DFT results

## Ag2RuO4 (space group C2/m)
r²SCAN results
mean Bader basin volume (Ag): 16.6 Å³
mean Bader basin volume (Ru): 9.9 Å³
mean Bader basin volume (O): 11.3 Å³